{"formula": "In4GaBP6", "sg": "C222", "xc": "r²SCAN", "electron effective mass m* [mₑ]": 0.14}
{"formula": "AlB4N5", "sg": "I-4", "xc": "PBEsol+D3(BJ)", "electron effective mass m* [mₑ]": 0.40}
{"formula": "RbAg2AuS2", "sg": "C2/m", "xc": "LDA", "electron effective mass m* [mₑ]": 0.37}
{"formula": "B5N4Sb", "sg": "I-4", "xc": "GGA-PBEsol", "remark": "doubtful", "electron effective mass m* [mₑ]": 0.34}
{"formula": "CsSnTlCl6", "sg": "P312", "xc": "r2SCAN+SOC", "electron effective mass m* [mₑ]": 2.24}
{"formula": "LiNa2S3", "sg": "Cm", "xc": "AK13", "remark": "doubtful", "electron effective mass m* [mₑ]": 2.23}
{"formula": "AgCN", "sg": "P6mm", "xc": "r2SCAN+D3(BJ)", "electron effective mass m* [mₑ]": 0.35}
{"formula": "AsRhTi", "sg": "F-43m", "xc": "MS2", "electron effective mass m* [mₑ]": 0.62}
{"formula": "AuCl3Cs4", "sg": "Pm-3m", "xc": "GGA-PBEsol", "electron effective mass m* [mₑ]": 0.61}
{"formula": "Mg5S2Te4Zn", "sg": "Cm", "xc": "rMGGAC", "electron effective mass m* [mₑ]": 0.29}
{"formula": "Br2Se2Zr", "sg": "C2/m", "xc": "r2SCAN+rVV10", "electron effective mass m* [mₑ]": 0.94}
{"formula": "HgZnS2", "sg": "Pmn21", "xc": "GGA-PBEsol", "electron effective mass m* [mₑ]": 0.07}
{"formula": "BaILiO6Sr", "sg": "R3", "xc": "r²SCAN", "remark": "doubtful", "electron effective mass m* [mₑ]": 0.62}
{"formula": "CdSb2", "sg": "Pna21", "xc": "LDA", "electron effective mass m* [mₑ]": 0.10}
{"formula": "YInSe3", "sg": "P3m1", "xc": "rev-vdW-DF2", "electron effective mass m* [mₑ]": 0.18}
{"formula": "AuCdI3", "sg": "C2/m", "xc": "PBEsol+D3(BJ)", "electron effective mass m* [mₑ]": 0.17}